{"formula": "amorphous InGaZnO_x (In/Ga/Zn molar ratio 3/1/1)", "case": "O atom (bonded to 2 In, 1 Ga and 1 Zn; 3.55 Å from the defect) at an O vacancy holding one H (charge +1; as H on metal; the missing O was bonded to 3 In; nearest metals In at 2.1 Å, In at 2.1 Å, In at 2.1 Å, Ga at 3.5 Å and In at 3.8 Å)", "xc": "LAK on r2SCAN geometries", "remark": "such values missed their lab check; a learned potential made the glass", "oxygen-17 quadrupolar coupling C_Q [MHz]": 2.48}
{"formula": "adsorbed SiCl₃OH on the Ru/Si-terminated (110) surface of CsCl-type RuSi", "xc": "detailed balance with unit sticking on rev-vdW-DF2", "remark": "this method missed its lab check on binding energies", "common logarithm of the desorption rate coefficient k_des in s⁻¹ at 200 °C": 11.6, "common logarithm of the desorption rate coefficient k_des in s⁻¹ at 300 °C": 12.5, "common logarithm of the desorption rate coefficient k_des in s⁻¹ at 400 °C": 13.1}
{"formula": "RuOCl₃⁻ formation by electron attachment to gas-phase RuOCl₄ with loss of a neutral chlorine atom", "xc": "B2GP-PLYP-D3(BJ)//ωB97X-D3(BJ)", "remark": "not checked against measurements", "0 K thermochemical threshold energy [eV]": -1.82}
{"formula": "O(2×2)/Ru(0001) surface with hcp-site O at 1/4 ML coverage", "case": "Si atom (bonded to 3 H and N) of intact adsorbed SiH3(NMe2), adsorbed at an areal density of 0.99/nm²", "xc": "r2SCAN ΔSCF on r2SCAN+rVV10 geometries", "remark": "not checked against measurements; at best metastable, as a reacted form is lower", "core-level Si 2p3/2 binding-energy shift (relative to Si bonded to 3 H and N in gaseous SiH3(NMe2), after adding the adsorbate-free surface's work function) [eV]": -0.70, "initial-state part of the Si 2p3/2 shift (relative to Si bonded to 3 H and N in gaseous SiH3(NMe2), after adding the adsorbate-free surface's work function) [eV]": 1.48, "final-state (screening) part of the Si 2p3/2 shift (relative to Si bonded to 3 H and N in gaseous SiH3(NMe2), after adding the adsorbate-free surface's work function) [eV]": -2.18}
{"formula": "rhombohedral Ga1 In1 O4 Zn1", "sg": "R3m, rhombohedral", "case": "interstitial Si atom, dopant-favourable growth limit, μ_Si − μ_Si(elemental) = -3.15 eV", "xc": "r2SCAN with HSE06 band edges + a hydrogenic model with r2SCAN's band mass", "remark": "a lower state may be missing; not checked against measurements", "formation energy E_f of the defect with charge +1 for a Fermi level at the top of the valence band [eV]": 1.42, "formation energy E_f of the defect with charge 0 for a Fermi level at the top of the valence band [eV]": 4.42}
{"formula": "tetragonal Ge1 Si3", "sg": "P4̄m2, tetragonal", "case": "Ge-site Pd, ordered alloy, chemical potentials referenced to the elemental phases", "xc": "rev-vdW-DF2 with HSE06 band edges", "remark": "not checked against measurements", "energy of defect formation with the Fermi level at the gap centre [eV]": 0.75, "stable charge state q at midgap EF [e]": 0.00}
{"formula": "amorphous Si3N4 with 4.3 NH2 and 4.3 NH per nm²", "case": "TaCl5 adsorbed, 1.16 nm² cell, gas at 10 Pa", "xc": "transition-state theory on optB88-vdW//r2SCAN+rVV10", "remark": "not checked against measurements; includes a surface proton's move; one patch of a glass that a learned potential made; the slab has a lower form", "log10 of the equilibrium fractional coverage by the intact molecule at 250 °C, ignoring reactions": 0.0}
{"formula": "the gas-phase reaction GeH3(hmds) → GeH3 + hmds", "case": "hmds: bis(trimethylsilyl)amido", "xc": "a collision-limit estimate on ωB97M(2)//PBE0-D3(BJ)", "remark": "not checked against measurements", "log10 of an upper bound on the high-pressure rate constant in s⁻¹ at 200 °C": -22.2, "log10 of an upper bound on the high-pressure rate constant in s⁻¹ at 300 °C": -14.9, "log10 of an upper bound on the high-pressure rate constant in s⁻¹ at 400 °C": -9.8}
{"formula": "Sn(NMe2)4 adsorbed on bare Co(0001)", "case": "associative (non-dissociative) adsorption at 0.68 nm⁻²", "xc": "rev-vdW-DF2", "remark": "at best metastable, as a reacted form is lower in r2SCAN+rVV10", "shortest bond from adsorbate Sn to surface Co [Å]": 2.77}
{"formula": "hexagonal SiC (4H, P6₃mc) with 1.0×10²¹ Al atoms/cm³ occupying 2.08% of the Si positions", "case": "ordered array of neutral impurities on hexagonal (h) sites, 4 nearest-neighbor C, pure host's r2SCAN lattice, local symmetry 3m, spin-orbit coupling neglected", "xc": "DFT-r2SCAN", "remark": "the same calculation in HSE06 missed its lab check; another form is close in energy, and other methods may prefer it", "optical effective mass m*_opt (undoped host, rigid bands, same hole concentration) [m₀]": 1.08, "rigid-band unscreened plasma energy of the pristine host at equal hole density [eV]": 1.13}
{"formula": "monoclinic Hf1 O4 Zr1", "sg": "Pc, monoclinic", "case": "Hf-site Si adjacent to an O self-interstitial, polar orthorhombic phase, alternating Hf and Zr (001) layers, charge state 0, C1 symmetry", "xc": "DFT-r2SCAN", "remark": "the structure may be metastable in r2SCAN", "O–O bond length at the defect [Å]": 1.433, "interatomic distance d_Si–O from the defect Si, averaged over 3 adjacent O atoms [Å]": 1.774, "total spin moment m_spin [μB]": 0}
{"formula": "near-interface Si dangling bond with three C neighbours in SiO₂ on the polar 4H-SiC surfaces", "case": "0.8 Å into the 4H-SiC from interface 1, the Si face, (0001), of 4H-SiC against SiO2, total charge +1, reaction: Si-H + H on an anion → bare Si + H2", "xc": "DFT-r2SCAN", "remark": "one path at one site in one model; the H2 is bound to the site; the same calculation in HSE06 missed its lab check", "energy of the initial state relative to the neutral dangling bond alone, H2 in the gas and a hole at the valence edge of 4H-SiC [eV]": -1.46, "energy of the transition state relative to the neutral dangling bond alone, H2 in the gas and a hole at the valence edge of 4H-SiC [eV]": -0.66, "energy of the final state relative to the neutral dangling bond alone, H2 in the gas and a hole at the valence edge of 4H-SiC [eV]": -0.95}